HfSiO4 (hafnium orthosilicate) [No. 141], iron interstitial migration, path: the lowest for long-range travel along one line, charge 0 by HSE06 (remark: the supercell may bias an open shell's anisotropy; not checked against measurements) → ΔP_min, lowest principal value of the transition-state elastic dipole tensor less the orientational average of the ground-state one (P > 0 for expansion) 0.5 eV, intermediate principal component of the activation elastic dipole, saddle point minus orientation-averaged ground state (positive if it expands the crystal) 1.5 eV, largest principal value of the saddle-point elastic dipole tensor relative to the orientationally averaged ground-state dipole tensor (positive for lattice expansion) 3.9 eV
wurtzite GaN [P63mc], Ca on Ga's site next to Sc on Ga's site, charge 0, spin 1/2, about C1 symmetry by DD-PBE0 on HSE06 geometries → net unpaired spin on all calcium atoms combined 0.04 electrons, net unpaired spin on all gallium atoms combined -0.02 electrons, net unpaired spin on all nitrogen atoms combined 0.98 electrons, net unpaired spin on all scandium atoms combined 0.00 electrons
Cu (copper) [No. 225], Mn_Cu–Ru_Cu defect pair, supercell of 108 sites, pair 4.39 Å apart on sites 4.37 Å apart with 2 host neighbours in common, moments aligned parallel by r²SCAN → nearest Ru–Cu separation 2.55 Å, off-center displacement of Ru 0.01 Å
aqueous cleavage of the Ge-Ge bond of Ge(OH)2-Ge on an edge of a ten-atom cage cut from germanium and capped with H, as on a (100) face (a cluster model of germanium) by F⁻, microsolvated by 3 extra waters, 1 mol/L etchant, associative route by ωB97M-V/C-PCM//B3LYP-D4 (remark: this method missed its lab check) → ΔG of the product complex vs. separated reactants (25 °C) 56.5 kJ/mol